DFT results

We ran HSE06 on the N_O defect in amorphous InGaZnO4 with a low mass density of 5.24 g cm⁻³ (in place of an O atom that was bonded to two Zn (2.02, 2.04 Å) and two In (2.22, 2.23 Å)) (remark: a learned potential made the glass; not checked against measurements, and a related check on crystals missed; the RPA puts such levels lower in energy; one site in one model; includes a lasting rearrangement of the glass) and found that its transition level below conduction band (+1/-1) is 1.09 eV.